Calculations on tellurium(VI) oxide (Pnna, orthorhombic) with WC yield an E_f of -0.91 eV atom⁻¹. In experiments on TeO3 (R-3c), the formation enthalpy is -348 kJ/mol (298 K).
Calculations on NbZr2C (Cmcm) with PET-MAD-S 1.6 (machine-learned potential) yield an E_f of -0.22 eV atom⁻¹.
Calculations on AlInS2Te (Cm, monoclinic) with r²SCAN+D3(BJ) yield an E_f of -0.73 eV atom⁻¹.
Calculations on thallium metaniobate (R3m, rhombohedral) with MACE-MPA-0 (machine-learned potential) yield an E_f of -2.14 eV atom⁻¹.
Calculations on Ba2SrPbTe3S (Pm) with PET-MAD-S 1.6 (machine-learned potential) yield an E_f of -1.76 eV atom⁻¹.
Calculations on Ni3Sb (Pm-3m, cubic) with RPA@r²SCAN yield an E_f of -0.14 eV atom⁻¹. In experiments on Ni3Sb (δ, Pmmn), the formation enthalpy is -75.3 kJ/mol.
Calculations on HfIn4V2 (I4/mmm, tetragonal) with r²SCAN yield an E_f of 0.06 eV atom⁻¹.
Calculations on Pb6S2Se3Te (Amm2, orthorhombic) with GGA-PBEsol yield an E_f of -0.49 eV atom⁻¹.
With HSE, we obtain for Sr2Al3Ge (P-6m2) (remark: doubtful: it includes the strain energy of another functional's geometry) an E_f of -0.36 eV atom⁻¹.
Calculations on Rb2KInI4 (P2/m) with optB88-vdW (remark: doubtful: it includes the strain energy of another functional's geometry) yield an E_f of -1.56 eV atom⁻¹.
With SevenNet-0+D3(BJ) (machine-learned potential), we obtain for GaSeF (P21/m) an E_f of -1.39 eV atom⁻¹.
With PET-OMAD-S (machine-learned potential), we obtain for Al4Ga2Sr (Cmmm, orthorhombic) an E_f of -0.22 eV atom⁻¹.
Calculations on AuO3Ta (R-3c, rhombohedral) with r²SCAN+rVV10 (remark: doubtful: it includes the strain energy of another functional's geometry) yield an E_f of -1.95 eV atom⁻¹.
Calculations on F6PbPd (R-3, rhombohedral) with PET-MAD-S 1.6+D3(BJ) (machine-learned potential) yield an E_f of -1.91 eV atom⁻¹.
Calculations on Sc2Au2CuAg (I4/mmm) with LDA yield an E_f of -0.60 eV atom⁻¹.
Calculations on As2CdO7Zn (Cc, monoclinic) with r²SCAN yield an E_f of -1.44 eV atom⁻¹.
Calculations on CrPd2Pt8W (Fmmm, orthorhombic) with GGA-PBEsol yield an E_f of -0.18 eV atom⁻¹.
With r²SCAN, we obtain for Sc2Te3 (R-3c) an E_f of -1.42 eV atom⁻¹.
Calculations on ordered In0.25Al0.75P0.75As0.25 (Pm, monoclinic) with HSE yield an E_f of -0.60 eV atom⁻¹.
With PET-OMat-S (machine-learned potential), we obtain for PPt3Y (P4mm, tetragonal) an E_f of -1.03 eV atom⁻¹.
With GGA-PBEsol, we obtain for In2GaNAs2 (I-4m2) an E_f of -0.03 eV atom⁻¹.
Calculations on AlB2-type titanium diboride (P6/mmm, hexagonal) with PET-OMat-S (machine-learned potential) yield an E_f of -1.04 eV atom⁻¹. Experiment gives it a formation enthalpy of -293.3 kJ/mol.
Calculations on Al5AsSb4 (R3m) with r²SCAN yield an E_f of -0.30 eV atom⁻¹.
Calculations on Ga2ZnZr (P4/mmm, tetragonal) with RPA@r²SCAN yield an E_f of -0.53 eV atom⁻¹.